| Compound | System | Functional | Remark | Segregation energy from the same sort of site in bulk Al3Sc (negative if bound) (most stable site) [eV] |
|---|---|---|---|---|
| interstitial H at the L1_2 Al3Sc Σ5 (310)[001] symmetric tilt grain boundary | segregant areal density 0.95 nm^-2 | RPBE | not checked against measurements | -0.67 |